DFT results

[GGA-PBEsol] iron iridium nickel germanide (Fe4IrNiGe2) [P-4m2]: mass per unit volume = 10.78 g/cm3, mean NN distance = 2.476 angstrom, unit-cell edge length a = 3.908 angstrom, c-axis length = 6.251 angstrom, mean Ni-site bond distance (CN = 8) = 2.463 angstrom
[HSE06+D3] CH4N2Te [Pnma]: mass per unit volume = 2.526 g/cm3, mean NN distance = 1.188 angstrom, unit-cell edge length a = 8.219 angstrom, cell parameter along the b axis = 9.114 angstrom, c-axis length = 6.026 angstrom, average distance from the Te site to the atoms in its nearest-neighbour shell = 2.096 angstrom
[GGA-PBEsol] lithium mercury thallium selenide (LiHg2TlSe4) [I-42m]: mass per unit volume = 6.908 g/cm3, mean NN distance = 2.578 angstrom, unit-cell edge length a = 6.067 angstrom, c-axis length = 12.13 angstrom, mean Se-site bond distance (CN = 4) = 2.628 angstrom
[r2SCAN meta-GGA] Pb2Cd2SnSe5 [R3m], R3m order with 12% unlike pairs: mass per unit volume = 7.264 g/cm3, mean NN distance = 2.940 angstrom, unit-cell edge length a = 4.215 angstrom, c-axis length = 102.8 angstrom